A B atom (bonded to 3 Br, and to O of the surface) of intact adsorbed BBr3 on α-cristobalite SiO2(101) with 4.9 single silanols per nm² (coverage 0.61 per nm²) was studied in r2SCAN ΔSCF on r2SCAN+rVV10 geometries (remark: not checked against measurements), where its B 1s core-level shift with respect to B bound to 3 Br atoms in gaseous BBr₃ equals -0.83 eV, its initial-state contribution to the B 1s core-level shift relative to B bonded to 3 Br in gas-phase BBr₃ equals -0.19 eV and its electronic relaxation part of the boron 1s XPS shift, referenced to B attached to 3 Br in BBr₃ vapour equals -0.64 eV.
Within HSE06 ΔSCF on r2SCAN geometries, the (V_N + C_N) complex in c-BN (charge +2, atom: B with 1 C at 1.48 Å and 2 N at 1.49 Å, 1.5 Å from the defect) (remark: such values missed their lab check, which had only other elements) is found to have an EB(B 1s) − EB(B 1s, perfect crystal) of 0.29 eV.